DFT results

1. GePd5Sn [P4/mmm, no. 123]: HSE06 calculated band gap 0.00 eV
2. InPo2Tl [I4/mcm, no. 140]: HSE06 calculated band gap 0.46 eV
3. Eu3InP3 [Pnma]: HSE06 calculated band gap 0.17 eV [experiment: band gap 0.5 eV (approximate, from Eg/2kT fit over 130-300 K, resistivity vs temperature)]
4. AcCaN3Sn [Pmmn, no. 59]: HSE06 calculated band gap 1.58 eV